Compound & Space group & System & Functional & Remark & top zone-centre optical mode [cm^-1] \\
\hline
ordered Ga$_{0.5}$Al$_{0.5}$N & #12 & - & r²SCAN & without LO-TO splitting & 751 \\
Ga4TeSeS2 & P3m1 & +1.6% biaxial strain in the (0001) plane & SevenNet-0+D3(BJ) (machine-learned potential) & without LO-TO splitting & 280 \\